First-principles data

Cs5KP2 (P-6m2) was studied in LAK (remark: doubtful: it includes the strain energy of another functional's geometry), where its enthalpy of formation equals -0.27 eV atom⁻¹.
SnAu (P2_1/m, no. 11) was studied in WC (remark: doubtful: it includes the strain energy of another functional's geometry), where its enthalpy of formation equals -0.20 eV atom⁻¹. Measurements on SnAu (hexagonal, P63/mmc) find a formation enthalpy of -30.5 kJ/mol (298 K).